When the CuRh5(010) surface [C2/m] (film thickness 3.8 Å) is calculated with HISS, the theoretical energy gap is 0.00 eV. When the (10-10) surface of Mo2CoNi2Si4 [P-3m1] (9.8 Å film) is calculated with GGA-PBEsol, the theoretical energy gap is 0.00 eV. When the AuLaPdSn2(100) surface [P4/nmm] (film thickness 9.2 Å) is calculated with HSE12, the theoretical energy gap is 0.00 eV. When Pt4Ta3 [I4/mmm] is calculated with HSE06 hybrid DFT, the theoretical energy gap is 0.00 eV. When CuInNi2 [I-4m2] is calculated with BLYP, the theoretical energy gap is 0.00 eV. When the Pt3Si6Ti(11-20) surface [P3m1] (film thickness 3.8 Å) is calculated with r2SCAN meta-GGA, the theoretical energy gap is 0.00 eV. We ran HSE06 hybrid DFT on AuPd2Si4 [R-3m] and found that its theoretical energy gap is 0.00 eV. When the As4In5P(010) surface [Imm2] (film thickness 10.7 Å) is calculated with HSE03, the theoretical energy gap is 1.25 eV. When the PtTa8(100) surface [I4/mmm] (film thickness 9.6 Å) is calculated with HSE06 hybrid DFT, the theoretical energy gap is 0.00 eV. We ran SOGGA on Ag2GaSc4Zn [R-3m] and found that its theoretical energy gap is 0.00 eV. When the AsSbSr3(100) surface [Pmmn] (film thickness 7.1 Å) is calculated with HSEsol, the theoretical energy gap is 0.55 eV. We ran optB88-vdW on KScSe2 [R3m] and found that its theoretical energy gap is 1.45 eV.